Computed values

We ran DFT-PBEsol on the (101) surface of Hf5SnSb2 [I4/mcm] (5.0 Å film) and found that its surface energy per unit area is 1.32 J m⁻².

When the (100) surface of CaMgSi₂P₄ [I-4] (d_slab = 15.8 Å) is calculated with DFT-PBEsol, the ionization potential is 5.33 eV.

We ran DFT-r2SCAN on the (110) surface of Hf3Te [I-4] (7.9 Å film) and found that its surface energy per unit area is 1.13 J m⁻².

When Fe₅Co₆Ge [Immm] is calculated with PET-OMat-S (machine-learned potential), the average volume per atom is 11.6 Å³ per atom.

When a 2D form of ordered In₀.₅Al₀.₅Cl₃ [C2] (1-layer-thick film) is calculated with HSE06+D3, the electron affinity (EA) is 3.47 eV.

We ran SevenNet-l3i5 (machine-learned potential) on a lead-on-indium substitution (Pb_In) (site 4 of 4) in In₄AlAsSb₄ [P1] (1 out of 12) and found that its energy of substitution is 0.45 eV.

We ran DFT (LDA) on a sulfur-on-bromine substitution (S_Br) (site 1 of 2) in CsYIn₂Br₆ [R3] (1 out of 18) (remark: doubtful: it includes the strain energy of another functional's geometry) and found that its energy of substitution is 1.38 eV.

When the (11-20) surface of Rh2Zn4GeSi [P-6m2] (8.1 Å film) is calculated with DFT-HSE06, the calculated VBM–CBM gap is 0.00 eV.

When Hf₃UN₄ [Pm-3m] is calculated with HISS, the electronic density of states near the Fermi level (within about 0.4 eV) is 0.266 states/eV per atom, the shear modulus (VRH average) is 197.0 GPa, the VRH Young's modulus is 479.1 GPa, the ΔE_mix vs. Fm-3m UN and Fm-3m HfN is 76.18 meV atom⁻¹, the Poisson's ratio (Hill) is 0.216 and the polycrystalline longitudinal sound velocity is 6.184 km/s.

We ran DFT-HSE06 on the (11-20) surface of wurtzite magnesium sulphide (d_slab = 6.0 Å) and found that its electron affinity (EA) is 2.58 eV.

When the (11-20) surface of Ti₂Au₂C [R-3m] (d_slab = 10.6 Å) is calculated with DFT-PBEsol, the E_vac − E_F is 3.91 eV.

When the (110) surface of Sc₂FePt [P4/mmm] (d_slab = 4.5 Å) is calculated with DFT-r2SCAN, the calculated VBM–CBM gap is 0.00 eV.